Q: What does HSE06 give for InSe2 [P1]?
A: The Debye characteristic temperature from elastic data is 130.9 K.

Task: estimate the PBEsol result for AgScS2 [P3m1].
Answer: Debye characteristic temperature from elastic data 271.6 K

Q: What does r2SCAN give for SrAl2P2 [P63/mmc]?
A: The Debye characteristic temperature from elastic data is 474.1 K.

Task: estimate the PBEsol result for IrHgSe4 [P2/m].
Answer: Debye characteristic temperature from elastic data 204.8 K

Task: estimate the PBEsol result for sodium sulfhydrate [P21/m] (keeping the NaHSe lattice).
Answer: Debye characteristic temperature from elastic data 179.1 K

Q: What does r2SCAN give for Be2Sn2P3Sb [C2] (on the lattice of Be2Sn2P3As)?
A: The Debye characteristic temperature from elastic data is 398.1 K.

Task: estimate the PBEsol result for KRb5Au2Br4 [C2/m].
Answer: Debye characteristic temperature from elastic data 121.2 K

Q: What does r2SCAN give for MgAg2ZrSe4 [I-4]?
A: The Debye characteristic temperature from elastic data is 158.0 K.

Task: estimate the optB88-vdW result for MnCo2Al [Fm-3m].
Answer: Debye characteristic temperature from elastic data 549.2 K

Task: estimate the LDA result for SrB2O3F2 [P31m].
Answer: Debye characteristic temperature from elastic data 662.0 K

Task: estimate the r2SCAN result for hexagonal nickel monoselenide.
Answer: Debye characteristic temperature from elastic data 243.4 K

Task: estimate the HSE06 result for Al7AsSb6 [I-4m2].
Answer: Debye characteristic temperature from elastic data 310.2 K

Q: What does SOGGA give for bismuth sulphide [P21/m]?
A: The Debye characteristic temperature from elastic data is 151.8 K.

Task: estimate the PET-OMat-S (machine-learned potential) result for SrNiPdSi [P-3m1].
Answer: Debye characteristic temperature from elastic data 248.3 K

Q: What does r2SCAN give for CaPdSi [P21/c]?
A: The Debye characteristic temperature from elastic data is 328.7 K.

Q: What does PBEsol give for LaPtAl [C2/m]?
A: The Debye characteristic temperature from elastic data is 233.0 K.

Q: What does r2SCAN give for K2CdGe [Cmcm] (keeping the K2CdSn lattice)?
A: The Debye characteristic temperature from elastic data is 144.5 K.

Q: What does r2SCAN give for MgSnCl6 [P312]?
A: The Debye characteristic temperature from elastic data is 299.3 K.

Task: estimate the HSE06 result for PbBiAsSe5 [P-1].
Answer: Debye characteristic temperature from elastic data 146.8 K

Task: estimate the HSE06 result for TaMoIrRh [Pmmm] (on the lattice of WMoIrRh).
Answer: Debye characteristic temperature from elastic data 415.5 K

Q: What does PBEsol give for CaCu2In [R-3m]?
A: The Debye characteristic temperature from elastic data is 262.9 K.

Q: What does PBEsol give for Na2CdSnSSe3 [Cm]?
A: The Debye characteristic temperature from elastic data is 121.4 K.

Task: estimate the EAM (force field) result for Ag2Cu5 [R-3m].
Answer: Debye characteristic temperature from elastic data 318.8 K

Task: estimate the PBEsol result for VMnCoGe [P4mm].
Answer: Debye characteristic temperature from elastic data 480.4 K